Calculations on Ti₅Sn₂Si in I4/mcm, No. 140 with GGA-PBE yield a net magnetic moment of 0.0 μB per atom.
Calculations on MgPtBr₄ in P4̄2c, No. 112 with HSE yield a calculated band gap of 2.4 eV.
Calculations on TiMn in Pm3̄m, No. 221 with r²SCAN yield a calculated band gap of 0.0 eV.
Calculations on β-pyrochlore CsOs₂O₆ with r²SCAN yield a formation energy of -1.4 eV per atom.